Simulation summary

[r2SCAN+rVV10] TiPt2Se3Te3 in P3m1: E_f = -0.56 eV atom⁻¹
[hybrid DFT (HSE06)] IrNi₃Ge₂Si₂ in Amm2 (remark: doubtful: it includes the strain energy of another functional's geometry): E_f = -0.39 eV atom⁻¹
[LDA (VWN)] Np₂Pt₂In in P4/mbm (remark: not the ground state): density of states within about 0.2 eV of the Fermi energy = 3.423 states/eV per atom, spin polarisation in the vicinity of the Fermi level = 81.68 %, largest atomic spin magnetic moment = 3.325 μ_B
[DFT-PBEsol] SmLuSi in I4/mmm, on the lattice of SmScSi: average nearest-neighbor distance = 2.941 angstrom, ⟨dNN⟩ (Lu site, 8-fold coordination) = 2.945 angstrom